When chalcopyrite CuGaTe$_{2}$ (+3% strain along [100], no Poisson relaxation) is calculated with r2SCAN meta-GGA (remark: without LO-TO splitting), the highest zone-center phonon frequency is 197 cm⁻¹.
We ran r2SCAN+D3(BJ) on solid hydrogen peroxide (HO) ((110) plane strained biaxially by +0.8%) (remark: without LO-TO splitting) and found that its highest zone-center phonon frequency is 3362 cm⁻¹.
When hexagonal Mg$_{2}$CoSn (space group P6$_{3}$/mmc) (under uniaxial strain of +2% in the [11-20] direction) is calculated with SevenNet-0 (machine-learned potential) (remark: without LO-TO splitting), the highest zone-center phonon frequency is 289 cm⁻¹.
We ran HSE06 hybrid DFT on orthorhombic Ir$_{5}$Pt (space group Cmmm) (remark: without LO-TO splitting) and found that its highest zone-center phonon frequency is 207 cm⁻¹.
We ran r2SCAN meta-GGA on rhombohedral LiAgPb$_{2}$I$_{6}$ (space group R3) (P = 2 GPa) (remark: without LO-TO splitting) and found that its highest zone-center phonon frequency is 218 cm⁻¹.
We ran r2SCAN meta-GGA on cubic IrSbTe (space group P2$_{1}$3) (remark: without LO-TO splitting) and found that its highest zone-center phonon frequency is 207 cm⁻¹.
When cubic Au$_{3}$Cu (space group Pm-3m) (shear strain of +1.2% between the [110] and [001] directions) is calculated with EAM (force field) (remark: without LO-TO splitting), the highest zone-center phonon frequency is 173 cm⁻¹.
When monoclinic KRbMg$_{3}$GeP$_{4}$ (space group P2) (under uniaxial strain of +1.2% in the [001] direction) is calculated with GGA-PBEsol (remark: without LO-TO splitting), the highest zone-center phonon frequency is 374 cm⁻¹.